The neutral lead self-interstitial (Pb_i) in Ag5SnPbO6 (P312, #149) (26 atoms per supercell) was studied in DFT (r2SCAN), where its electronic density of states near the Fermi level (within about 0.4 eV) equals 0.117 states/eV per atom.

A bismuth-on-hafnium substitution (Bi_Hf) in ordered Hf0.25Ti0.75N (R-3m, #166) (1-in-4 replacement) was studied in DFT (r2SCAN), where its electronic density of states near the Fermi level (within about 0.4 eV) equals 0.380 states/eV per atom.

Within WC, Hf3ScN4 (Pm-3m, #221) (remark: doubtful) is found to have an electronic density of states near the Fermi level (within about 0.4 eV) of 0.258 states/eV per atom.

NaCuAs (P63/mmc) was studied in DFT (LDA) (remark: doubtful), where its electronic density of states near the Fermi level (within about 0.4 eV) equals 0.530 states/eV per atom.

A 2D sheet of TiSSe was studied in DFT (LDA), where its electronic density of states near the Fermi level (within about 0.4 eV) equals 0.271 states/eV per atom.

A neutral Mg vacancy in MgY2 (R32) (24-atom cell) was studied in DFT-PBEsol, where its electronic density of states near the Fermi level (within about 0.4 eV) equals 1.327 states/eV per atom.

Within DFT-PBEsol, AuCu3-type YIn3 (Pm-3m, #221) (remark: doubtful) is found to have an electronic density of states near the Fermi level (within about 0.4 eV) of 0.395 states/eV per atom.

A bismuth-on-osmium substitution (Bi_Os) in double perovskite Ba2LiOsO6 (1-in-4 replacement) was studied in DFT (LDA) (remark: doubtful), where its electronic density of states near the Fermi level (within about 0.4 eV) equals 0.165 states/eV per atom.

A neutral silicon-site vacancy (V_Si) (site 2 of 4) in ordered Zr0.5Ti0.5Si2 (Amm2, #38) (30 atoms per supercell) was studied in r²SCAN+SOC, where its electronic density of states near the Fermi level (within about 0.4 eV) equals 0.279 states/eV per atom.

RbWN2F (P4/mmm, #123) was studied in DFT-PBE, where its electronic density of states near the Fermi level (within about 0.4 eV) equals 0.346 states/eV per atom.

A phosphorus-on-nitrogen substitution (P_N) (site 4 of 4) in ordered W0.375Mo0.625N (P-6m2, #187) (12.5% P-doped) was studied in DFT (r2SCAN), where its electronic density of states near the Fermi level (within about 0.4 eV) equals 0.403 states/eV per atom.

TaNbRu2 (P4/mmm) (under -0.8% of biaxial strain in the (001) plane) was studied in vdW-DF-C09, where its electronic density of states near the Fermi level (within about 0.4 eV) equals 0.817 states/eV per atom.

Within DFT-PBE, a zirconium-on-tantalum substitution (Zr_Ta) in TaWMo2 (P2/m, #10) (25% Zr-doped) is found to have an electronic density of states near the Fermi level (within about 0.4 eV) of 0.515 states/eV per atom.

Within DFT (r2SCAN), substitutional ruthenium (Ru_Os) in hexagonal close-packed Os (1-in-36 replacement) is found to have an electronic density of states near the Fermi level (within about 0.4 eV) of 0.569 states/eV per atom.

Within PBE+D3(BJ), Sr2CuO2Br2 (I4/mmm) is found to have an electronic density of states near the Fermi level (within about 0.4 eV) of 0.135 states/eV per atom.

Within DFT-PBEsol, a zinc-on-copper substitution (Zn_Cu) in lautite (CuAsS) (12.5% Zn-doped) is found to have an electronic density of states near the Fermi level (within about 0.4 eV) of 0.129 states/eV per atom.

Ru2Al3 (I4/mmm, #139) was studied in DFT-PBEsol, where its electronic density of states near the Fermi level (within about 0.4 eV) equals 0.319 states/eV per atom.

Within rSCAN, a neutral carbon-on-silicon antisite defect (C_Si) (site 1 of 2) in Ge3Si2C (P3m1, #156) (24 atoms per supercell) is found to have an electronic density of states near the Fermi level (within about 0.4 eV) of 0.093 states/eV per atom.

A neutral nickel-site vacancy (V_Ni) (site 1 of 2) in CoNi3Si8 (Pmmm, #47) (24 atoms per supercell) was studied in DFT-PBEsol, where its electronic density of states near the Fermi level (within about 0.4 eV) equals 0.262 states/eV per atom.

SnSi2 (C2/m) was studied in DFT (LDA), where its electronic density of states near the Fermi level (within about 0.4 eV) equals 0.145 states/eV per atom.

A neutral Zr vacancy (next to 2 C and 4 N) in Zr4CN3 (Pm-3m) (32-atom cell) was studied in DFT (r2SCAN), where its electronic density of states near the Fermi level (within about 0.4 eV) equals 0.242 states/eV per atom.

Within DFT (LDA), a neutral thorium-site vacancy (V_Th) in ThPt2 (Fd-3m, #227) (24 atoms per supercell) is found to have an electronic density of states near the Fermi level (within about 0.4 eV) of 0.585 states/eV per atom.

Within DFT-PBEsol, Cr3P (I-4, #82) (remark: doubtful) is found to have an electronic density of states near the Fermi level (within about 0.4 eV) of 0.991 states/eV per atom.

TaMoSe4 (P-6m2, #187) was studied in r²SCAN+rVV10, where its electronic density of states near the Fermi level (within about 0.4 eV) equals 0.346 states/eV per atom.